{"formula": "W2NbC2Si", "sg": "Cm", "xc": "r2SCAN+D3(BJ)", "ΔHf [eV/atom]": 0.1}
{"formula": "Mg2NiN2", "sg": "C2/m", "xc": "DFT (LDA)", "remark": "doubtful: it includes the strain energy of another functional's geometry", "ΔHf [eV/atom]": -0.6}
{"formula": "TaV3Rh4", "sg": "I4/mmm", "xc": "DFT (LDA)", "remark": "doubtful: it includes the strain energy of another functional's geometry", "ΔHf [eV/atom]": -0.4}
{"formula": "AgHfPO5", "sg": "C2/c", "xc": "MACE-MPA-0 (machine-learned potential)", "ΔHf [eV/atom]": -2.5}